First-principles data

Formula; Space group; Case; Method; Work function [eV]
hexagonal HoAgPb; P6₃mc; (0001) slab, terminated by half a plane of Ho over Pb; r2SCAN; 2.97
Y10RhAl3; P63/mmc; (10-11) surface, ending in Y over 2 Al; r2SCAN; 3.16
Sc9Te2; Cmc21; (021) surface, ending in Sc over Sc and 3 Sc; r2SCAN; 3.25
Ta2Si; Pnma; (001) surface, ending in Ta over Si; r2SCAN; 4.43
orthorhombic NbReSi; Ima2; (110) slab, terminated by Nb over ReSi; r2SCAN; 3.92
orthorhombic CaLa₃Au₂; Pmc2₁; (010) slab, terminated by Ca over Au; r2SCAN; 2.59
ZrTiAs; I4/mmm; (101) surface, ending in Zr over Ti; r2SCAN; 3.64
orthorhombic LaCo₅; Imma; (110) slab, terminated by Co over Co and LaCo₂; r2SCAN; 3.89
C15 LuRh₂; -; (100) slab, terminated by 2 Rh over Lu; r2SCAN; 4.39
tetragonal LaPtGe; I4₁md; (001) slab, terminated by half a plane of La over Ge; r2SCAN; 2.53
Y4RhAl; F-43m; (111) surface, ending in 3 Y over RhAl3; r2SCAN; 2.84
rhombohedral ZrTiN₂; R3̄m; (101̄1) slab, terminated by N over Ti; r2SCAN; 4.40
CsCl-type SmCd; -; (100) slab, terminated by Sm over Cd; r2SCAN; 3.05
tetragonal Sc₄GeS₃; I4/mmm; (101) slab, terminated by ScS over ScS and ScGe; r2SCAN; 2.59
orthorhombic YRhSi; Pnma; (100) slab, terminated by Rh over Si; r2SCAN; 4.99
tetragonal Mg₇Sn; I4/mmm; (101) slab, terminated by Mg over Mg, Mg, Mg, Mg, Mg and Sn; r2SCAN; 3.69
kappa-phase Zr₉Mo₄B; -; (101̄1) slab, terminated by Mo over Zr; r2SCAN; 3.79
TiPdGe; Pnma; (210) surface, ending in Ge over Ti; r2SCAN; 4.56
tetragonal SrPdSi₃; I4mm; (001) slab, terminated by half a plane of Sr over Pd; r2SCAN; 1.95
LaMnCoSi2; I-4m2; (001) surface, ending in half a plane of La over Si; r2SCAN; 1.93
rhombohedral Hf₂RhAl₃; R3̄m; (101̄1) slab, terminated by Hf over Al; r2SCAN; 3.82
BaHgSn; P63/mmc; (10-11) surface, ending in Hg over Sn; r2SCAN; 3.80
orthorhombic Sc₅As₂Se; Pnma; (100) slab, terminated by half a plane of Sc over 2 As; r2SCAN; 3.13
β-Au₂Al; -; (021) slab, terminated by Au₂Al over Au; r2SCAN; 4.72